Simulation summary

Q: What does DD-RSH-CAM give for GeSH₂ [Cm]?
A: The calculated band gap is 3.61 eV.

Q: What does HISS give for Pt₂Ag₃ [R3̄m]?
A: The calculated band gap is 0.00 eV.

Q: What does PBEsol+D3 give for AgAuS₂ [C2/m] (+2% uniaxial strain parallel to [100])?
A: The calculated band gap is 0.00 eV.

Q: What does GFN1-xTB (tight binding) give for GeSi₆C [P3m1] (in the unit cell of SnSi₆C) (remark: doubtful: so small a gap may close between the k-points)?
A: The calculated band gap is 0.02 eV.

Q: What does HSE06 give for SrV2O6 [C2/m]?
A: The calculated band gap is 3.99 eV.

Q: What does HSE06 give for M'-gadolinium orthotantalate?
A: The calculated band gap is 5.74 eV.

Task: estimate the HSE12s result for Ag₂HgGeSSe₃ [Cm].
Answer: calculated band gap 0.88 eV

Q: What does rev-vdW-DF2 give for Mg₅SSeTe₃ [R3m]?
A: The calculated band gap is 1.65 eV.

Task: estimate the HSE12 result for SrMgGe [Pnma] (in the unit cell of SrMgSi).
Answer: calculated band gap 0.52 eV

Q: What does SCAN+rVV10 give for TeBr₃ [Cm] (pressurized to 1 GPa)?
A: The calculated band gap is 2.28 eV.

Q: What does HSE06 give for FeAlO4 [P21/c] (on the lattice of RuAlO4)?
A: The calculated band gap is 0.00 eV.

Task: estimate the HSE06 result for tungsten dinitride (WN₂) [P6̄m2] (biaxial ε_∥ = +1.2%, (101̄0) plane).
Answer: calculated band gap 1.53 eV

Q: What does r2SCAN give for Ag2SnCl6 [R-3]?
A: The calculated band gap is 2.21 eV.

Q: What does PBEsol give for gallium sesquioxide (Ga₂O₃) [Pnma] (in the unit cell of Sc₂O₃) (remark: doubtful: the cells may differ in a second way, such as a distortion that only some of them made, so their differences needn't come from the stated change)?
A: The calculated band gap is 1.02 eV.
When Ga2O3 (phase not stated) is measured, the band gap is 4.8 eV (native surface oxide on Ga).

Task: estimate the HSE06 result for TaRuCo [P63/mmc].
Answer: calculated band gap 0.00 eV

Task: estimate the PBEsol result for K₂GaAlO₄ [I4̄].
Answer: calculated band gap 3.74 eV

Task: estimate the HSEsol result for aluminium nitride (AlN) [F4̄3m].
Answer: calculated band gap 4.49 eV
As measured, AlN (F-43m) has a band gap of 5.34 eV (zincblende).

Q: What does LDA give for SrGaB₂O₆ [R3̄]?
A: The calculated band gap is 0.00 eV.

Task: estimate the LAK result for Ta₂W₂Cu [I4/mmm].
Answer: calculated band gap 0.00 eV

Q: What does LDA give for half-Heusler ScPtSb [F4̄3m] (biaxial ε_∥ = -1%, (110) plane)?
A: The calculated band gap is 0.60 eV.

Q: What does r2SCAN give for alpha-quartz SiO2 [P3221]?
A: The calculated band gap is 6.60 eV.
Measurements on SiO2 (P3221) find a band gap of 8.9 eV (hexagonal, direct).

Task: estimate the r2SCAN result for CuCd₂AlSe₄ [I4̄2m].
Answer: calculated band gap 0.94 eV

Task: estimate the r2SCANh result for Ba₂WMoO₈ [I4̄].
Answer: calculated band gap 5.55 eV

Q: What does HSE06 give for SrTi₂Ir₃ [P4/mmm]?
A: The calculated band gap is 0.00 eV.